DFT results

compound, case, functional, remark, desorption energy of the gas-phase product [eV]
α-cristobalite SiO2(101) with 4.9 Si-H per nm², "etch step (*O)3SiH + HF(g) + HF(g) → (*O)2SiHF + *OH + HF(g) (HF breaking the Si-O back bond, with a second HF as the proton's relay), 1.63 nm² cell", RPBE//r2SCAN+rVV10, not checked against measurements; a better way to the gas may need less, 0.16